With r2SCAN+rVV10, we obtain for C17H11Cl2CuHgN5 (space group P-1) a Bader partial charge averaged over Cu sites of 1.09 e, a Bader partial charge averaged over Hg sites of 0.83 e, a Bader partial charge averaged over C sites of 0.28 e, a Bader partial charge averaged over N sites of -1.33 e, a Bader partial charge averaged over H sites of 0.12 e and a Bader partial charge averaged over Cl sites of -0.67 e.

With HSE06, we obtain for ThBeAcN₃ (space group P2₁/m) a calculated energy gap of 1.45 eV.

With HSE06, we obtain for Sn₂ZrBa₃O₉ (space group P-3m1) a calculated energy gap of 4.48 eV.

Calculations on SnBa₂Te₅ (space group Cm) with HSE06 yield a calculated energy gap of 0.00 eV.

With r2SCAN+rVV10, we obtain for V₂TaTe₆ (space group C2/m) a 11 component of the elastic stiffness tensor in Voigt notation of 35.8 GPa, a 12 component of the elastic stiffness tensor in Voigt notation of 12.7 GPa, a 13 component of the elastic stiffness tensor in Voigt notation of 14.3 GPa, a 22 component of the elastic stiffness tensor in Voigt notation of 81.7 GPa, a 23 component of the elastic stiffness tensor in Voigt notation of 22.8 GPa and a 33 component of the elastic stiffness tensor in Voigt notation of 82.5 GPa.

Calculations on Au₂Y₅ (space group C2/c) with r²SCAN yield a ρλ along the worst axis of 72.6 ×10⁻¹⁶ Ω m².

Calculations on Sn₂Mg₆Sr (space group P4/mmm) with r²SCAN yield a DOS(E_F) of 0.30 per eV per atom.

With r²SCAN, we obtain for BiPt₄Sr₂Sb₃ (space group P-4m2) a formation energy from the elements of -0.80 eV atom⁻¹.

Calculations on ZnB₂O₄ (space group C2/c) with r²SCAN yield a formation energy from the elements of -2.29 eV atom⁻¹.

Calculations on Ga₄Ag₈Sr (space group I4/mmm) with r²SCAN yield an imaginary dielectric function ε_2 (interband only) at 3 eV of 6.8 and an imaginary dielectric function ε_2 (interband only) at 5 eV of 4.1.

With r²SCAN, we obtain for Fe₇Sc₃B₂ (space group R-3m) a rigidity modulus of 89.1 GPa, a Young's modulus (Y) of 222 GPa, a Poisson coefficient of 0.25, a calculated density of 5.96 g/cm³, a bulk modulus under hydrostatic loading of 146 GPa and a universal elastic anisotropy index of 0.04.

With r²SCAN, we obtain for Pd₄ScLa₂Si₃ (space group P-4m2) a formation energy from the elements of -0.94 eV atom⁻¹.